Computed values

| Crystal | Symmetry | System | Method | Remark | Result |
|---|---|---|---|---|---|
| BiAuAs(0 0 1) slab | P213, No. 198 | 6.6 Å film | r²SCAN | - | valence band maximum below the vacuum level 4.70 eV |
| RhCr(1 0 0) slab | Cmmm, No. 65 | 8.6 Å film | HSE | - | calculated bandgap energy 0.00 eV |
| Al5CoIr4 | P4/mmm, No. 123 | iron at the cobalt position, 1 in 4 | GGA-PBEsol | - | mean density of states in a window of roughly ±0.4 eV centred on E_F 0.253 states/eV per atom; spin polarization near the Fermi level 4.60 %; total spin moment per cell 0.569 μB; maximum site-projected spin moment 0.214 μB |
| Co2UGe2 | I4/mmm, No. 139 | copper at the cobalt position, 1 in 10 | r²SCAN | doubtful | mean density of states in a window of roughly ±0.4 eV centred on E_F 0.684 states/eV per atom; spin polarization near the Fermi level 29.02 %; total spin moment per cell 1.644 μB; maximum site-projected spin moment 2.214 μB |
| MgCs4AsP | R3m, No. 160 | - | r2SCANh | - | calculated bandgap energy 1.18 eV |
| Sc4AsS3(1 0 0) slab | I4/mmm, No. 139 | 5.2 Å film | WC | doubtful: it includes the strain energy of another functional's geometry | E_surf 0.71 J m⁻² |
| Sc2BaO4 | I41/amd, No. 141 | bromine at the oxygen position, 1 in 16 | r²SCAN | - | calculated maximum gap around the Fermi energy 2.859 eV; calculated electronic gap between occupied and empty levels 0.586 eV |
| KRb2As(11-20) slab | P63/mmc, No. 194 | 14.6 Å film | r²SCAN | - | CBM depth below vacuum 2.33 eV |
| Pd2Y3 | R-3, No. 148 | hafnium at the yttrium position (10-fold site), 1 in 18 | r²SCAN | - | mean density of states in a window of roughly ±0.4 eV centred on E_F 0.948 states/eV per atom |
| AlPtFeHf | F-43m, No. 216 | - | GGA-PBEsol | - | net magnetic moment μ 0.25 μB per atom |
| IrPbNaH6 | F-43m, No. 216 | manganese at the iridium position, 1 in 4 | r2SCAN+rVV10 | - | total spin moment per cell 2 μB; maximum site-projected spin moment 1.785 μB |
| hexagonal Pd2Si | - | - | SCAN | - | mean density of states in a window of roughly ±0.4 eV centred on E_F 0.206 states/eV per atom |
| Cu2MnO5 | C2/m, No. 12 | neutral copper vacancy (4-fold site), 32-atom cell | HSE | - | mean density of states in a window of roughly ±0.4 eV centred on E_F 0.082 states/eV per atom; spin polarization near the Fermi level -58.89 %; total spin moment per cell 7 μB; maximum site-projected spin moment 0.854 μB |
| SnSi6 | C2/m, No. 12 | - | HISS | - | calculated maximum gap around the Fermi energy 0.351 eV; calculated electronic gap between occupied and empty levels 0.351 eV |
| HfZrTiPd2Ni2As4 | Pm | neutral Hf vacancy, 44-atom cell | HSE | - | calculated electronic gap between occupied and empty levels 0.000 eV |
| Ni4Pd | - | (110)-oriented slab, about 9 Å thick ({100} on the underlying cubic axes), with Pt for the outermost Pd | r²SCAN | - | WF 5.12 eV |